* Ge3AsP2, sheet: revPBE energy of mixing from GeP and GeAs as such sheets 5.468 meV/atom